Formula, Method, Work of separation [J/m2], Shortest distance across the interface [Å], Interface dipole Δ [eV]
P2/c GdTaO4(010) on R-3m MgAl2Se4(0001), r²SCAN+rVV10, 0.30, 3.05, 0.15